RPBE//r2SCAN+rVV10 run on (2×2)-O/Ru(0001) with 1/4 ML of O at hcp sites, MoCl5 adsorbed, simulation cell cross-section 1.01 nm² (remark: not checked against measurements) finished: molecular E_ads, negative for exothermic adsorption = -1.41 eV
rev-vdW-DF2//r2SCAN+rVV10 run on methylated amorphous SiO2 (a model of SiOCH), with 2.8 Si-CH3 and 1.4 OH per nm², carrying the product of O-H* + Mo(PhEt)2 → O-Mo(PhEt)(PhEt·H)*, H2 adsorbed, simulation cell cross-section 1.45 nm² (remark: not checked against measurements; one patch of a glass that a learned potential made; the precursor's own reaction is doubtful; the slab may have a lower form) finished: molecular E_ads, negative for exothermic adsorption = -0.08 eV